Task: estimate the rev-vdW-DF2//r2SCAN+rVV10 result for the reaction O-[C6H15Si]* + MoO2Cl2 → O-MoOCl2(O[C6H15Si])* at a full inhibitor layer of butyl(dimethylamino)dimethylsilane (bound by SiMe2(nBu)(NMe2) + H* → SiC6H15* + C2H7N; 2.1 per nm²), less one molecule per cell, on amorphous SiO2 with 4.1 OH per nm² (1.45 nm² cell) (remark: not checked against measurements; one patch of a glass that a learned potential made; the slab has a lower form).
Answer: reaction energy before product desorption, relative to the separated reactants -0.39 eV

Q: What does rev-vdW-DF2 give for the decomposition of surface-bound HCO to surface-bound CO and hydrogen adatom on Mo(111) (remark: not checked against measurements)?
A: The energy of reaction with all species adsorbed separately is -0.59 eV.

Q: What does r2SCAN+rVV10 give for the reaction SiPh(OMe)3 → C9H13O3Si* + H* (by C-H scission; SiPh(OMe)3 = trimethoxy(phenyl)silane) on bare W(110) slab (1.13 nm² cell) (remark: not checked against measurements)?
A: The reaction energy before product desorption, relative to the separated reactants is -4.86 eV.

Q: What does rev-vdW-DF2 give for dissociation of adsorbed Rh(CF3C(O)CC(CF3)O) into Rh* and CF3C(O)CC(CF3)O* on Rh(111) (remark: this method puts whole depositions too far uphill)?
A: The energy of reaction with all species adsorbed separately is 0.36 eV.

Task: estimate the rev-vdW-DF2 result for the reaction Ru(chd)* + O* → Ru* + cyclo[CH(O)CH2CH2CHCHCH]* on Ru(0001) (chd: 1,3-cyclohexadiene) (remark: this method puts whole depositions too far uphill).
Answer: energy of reaction with all species adsorbed separately 0.70 eV

Q: What does rev-vdW-DF2//r2SCAN+rVV10 give for the reaction Ge2H6(g) → Ge2H5* + H* (dissociative adsorption) at two neighbouring rebonded atoms at a step's foot (bare Si and bare Si) on clean, stepped (001) surface of silicon (2×1, SB steps, rebonded edge) (4.73 nm² cell) (remark: not checked against measurements; a structure isn't fully relaxed; its electronic state is in doubt; the steps were kept buckled, though a level form with spins is lower in some methods)?
A: The reaction energy relative to the separated reactants is -2.47 eV.

Task: estimate the r2SCAN+rVV10 result for the reaction Ru(tmm)(CO)3 → Ru(tmm)(CO)2* + CO* (Ru(tmm)(CO)3 = tricarbonyl(trimethylenemethane)ruthenium) at a full inhibitor layer of 3-hexyne (bound by hexyne → C6H9* + ½ H2; 2.8 per nm²) on bare (100) face of TiN (1.78 nm² cell) (remark: not checked against measurements; its electronic state is in doubt).
Answer: reaction energy before product desorption, relative to the separated reactants 0.55 eV

Task: estimate the RPBE//rev-vdW-DF2 result for the reaction Mo(NH)* → Mo* + NH* on Mo/N-terminated β-Mo2N(001) (remark: this method puts whole depositions too far uphill; the program warned about an electronic state).
Answer: energy of reaction with all species adsorbed separately 0.26 eV